r²SCAN+rVV10 run on Cl2MnN2 (space group No. 12) finished: shortest N–N bond length = 1.09 Å, distance between the nearest manganese and chlorine atoms = 2.53 Å
r2SCAN run on Cu9In4 (space group P-43m) finished: shortest Cu–Cu bond length = 2.49 Å, distance between the nearest copper and indium atoms = 2.58 Å
r²SCAN+U run on Fe2Li3O6 (space group No. 12) finished: distance between the nearest iron and oxygen atoms = 1.84 Å, distance between the nearest lithium and oxygen atoms = 1.92 Å
r2SCAN run on Pt2ZnGa (space group P4/mmm) finished: distance between the nearest platinum and gallium atoms = 2.69 Å, distance between the nearest platinum and zinc atoms = 2.69 Å